According to rev-vdW-DF2, the band of the C-C stretch of CH bonded to two C and Hf (2 modes per cell) at the reacting site after the step O-H* + (O)2Hf(C5H5)(NMe2)* → (O)3Hf(C5H5)* + HNMe2 (earlier: HfCp(NMe2)3 binds at O-H and loses NMe2 as HNMe2, then the grafted group loses NMe2 as HNMe2 to another O-H) on amorphous SiO2 with 4.1 OH per nm² (1.5 nm² cell) (remark: one small patch, and a learned potential made the glass; the product may have lower forms) has an average bond length for the stretching mode of 1.422 Å.